Ta2NbWSi8 in P2/m / PBEsol / electronic density of states near the Fermi level (within about 0.4 eV) 0.262 states/eV per atom
La2O in P4/mmm, N_{O} center, 1/8 substitution / BEEF-vdW / electronic density of states near the Fermi level (within about 0.4 eV) 0.955 states/eV per atom
Hf2Ni9Al in P4/mmm / PBEsol / electronic density of states near the Fermi level (within about 0.4 eV) 0.715 states/eV per atom
Mg3Ag4Al in I4/mmm, Au_{Mg} center (14-fold site), Au doping level: 3.7% / r2SCAN / electronic density of states near the Fermi level (within about 0.4 eV) 0.218 states/eV per atom
Nb5W2Mo5 in C2/m / PBEsol / electronic density of states near the Fermi level (within about 0.4 eV) 0.597 states/eV per atom
Ca2LaCu4Si4 in Immm, neutral Cu vacancy (3-fold site), 33-atom cell / r2SCAN / electronic density of states near the Fermi level (within about 0.4 eV) 0.419 states/eV per atom
Ca5Bi3 in P63/mcm, As substituting for Bi, 1 in 12 / LDA / electronic density of states near the Fermi level (within about 0.4 eV) 0.324 states/eV per atom
SnGe2 in Cm, Sb_{Ge} center (site 6 of 8), 1/24 substitution / HSE06 / electronic density of states near the Fermi level (within about 0.4 eV) 0.153 states/eV per atom
Fe2Si in P-3m1 / r2SCAN (remark: doubtful) / electronic density of states near the Fermi level (within about 0.4 eV) 0.417 states/eV per atom / spin polarization P close to the Fermi level 34.64 % / largest local spin magnetic moment μ_spin 2.804 Bohr magnetons
LaFeSi2 in Cmcm, As_{Si} center (5-fold site), 1/16 substitution / r2SCAN+SOC / electronic density of states near the Fermi level (within about 0.4 eV) 0.525 states/eV per atom
NbSnTeS2Se in Cm / rev-vdW-DF2 / electronic density of states near the Fermi level (within about 0.4 eV) 0.399 states/eV per atom
PtSeTe in P-3m1, V_{Pt}^0 center (next to 6 Te), 36-site supercell / r2SCAN / electronic density of states near the Fermi level (within about 0.4 eV) 0.382 states/eV per atom
CoNi5S8 in I-4m2 / r2SCAN+rVV10 / electronic density of states near the Fermi level (within about 0.4 eV) 0.528 states/eV per atom
V4ZnGeC2 in P-6m2 / r2SCAN / electronic density of states near the Fermi level (within about 0.4 eV) 0.632 states/eV per atom
Zr2Co2Al in Immm, neutral B interstitial, 30-atom cell / HSE06 / electronic density of states near the Fermi level (within about 0.4 eV) 0.501 states/eV per atom
MoCrAs4 in Cm / r2SCAN+rVV10 / electronic density of states near the Fermi level (within about 0.4 eV) 0.433 states/eV per atom
ZrNbB2 in C2, N substituting for B (9-fold site), 1 in 14 / r2SCAN+SOC / electronic density of states near the Fermi level (within about 0.4 eV) 0.316 states/eV per atom
Pt3Si in Pnma, Au_{Pt} center (10-fold site), Au doping level: 8.33% / MS0 / electronic density of states near the Fermi level (within about 0.4 eV) 0.343 states/eV per atom
RhNi2Si3 in P4/mmm / PBEsol / electronic density of states near the Fermi level (within about 0.4 eV) 0.505 states/eV per atom
Ag2GaS3 in Cc, Se_{S} center (site 3 of 3), 1/24 substitution / PBEsol+D3(BJ) / electronic density of states near the Fermi level (within about 0.4 eV) 0.519 states/eV per atom
VMoO5 in P4/n, Br_{O} center (2-fold site), 1/20 substitution / r2SCAN / electronic density of states near the Fermi level (within about 0.4 eV) 0.188 states/eV per atom / spin polarization P close to the Fermi level 56.20 % / total magnetization of the cell 4.999 Bohr magnetons / largest local spin magnetic moment μ_spin 1.364 Bohr magnetons
Co9Ag7 in P3m1, Ni_{Co} center (site 8 of 9), Ni doping level: 3.7% / PBEsol / electronic density of states near the Fermi level (within about 0.4 eV) 0.839 states/eV per atom / spin polarization P close to the Fermi level -59.30 % / total magnetization of the cell 43.56 Bohr magnetons / largest local spin magnetic moment μ_spin 1.759 Bohr magnetons
TiPtAl5 in P4/mmm / HSEsol / electronic density of states near the Fermi level (within about 0.4 eV) 0.357 states/eV per atom
α-Sn in Fd-3m, Al_{Sn} center, Al doping level: 6.25% / PBEsol / electronic density of states near the Fermi level (within about 0.4 eV) 0.197 states/eV per atom
SnGe4Si9 in R3m, V_{Ge}^0 center (next to 1 Si and 3 Sn), 42-site supercell / GFN1-xTB (tight binding) / electronic density of states near the Fermi level (within about 0.4 eV) 0.199 states/eV per atom
CsCl-type LaIn in Pm-3m / LAK / electronic density of states near the Fermi level (within about 0.4 eV) 0.593 states/eV per atom
Zr2WSi2 in P4/mbm, V_{Si}^0 center, 30-site supercell / r2SCAN+SOC / electronic density of states near the Fermi level (within about 0.4 eV) 0.410 states/eV per atom
BaInP in P4/nmm / AM05 / electronic density of states near the Fermi level (within about 0.4 eV) 0.291 states/eV per atom
MnCo2 in Fd-3m, Fe_{Mn} center, 1/8 substitution / HSE06 / electronic density of states near the Fermi level (within about 0.4 eV) 0.350 states/eV per atom / spin polarization P close to the Fermi level -34.69 % / total magnetization of the cell 62.99 Bohr magnetons / largest local spin magnetic moment μ_spin 4.138 Bohr magnetons
Pd7Cu in Fm-3m / optB88-vdW (remark: doubtful) / electronic density of states near the Fermi level (within about 0.4 eV) 1.387 states/eV per atom
Ca2IrRh3 in R-3m / optB88-vdW / electronic density of states near the Fermi level (within about 0.4 eV) 1.055 states/eV per atom
Ti2Pd3Te8Se2 in P3m1, V_{Te}^0 center (site 8 of 8), 45-site supercell / r2SCAN+rVV10+SOC / electronic density of states near the Fermi level (within about 0.4 eV) 0.561 states/eV per atom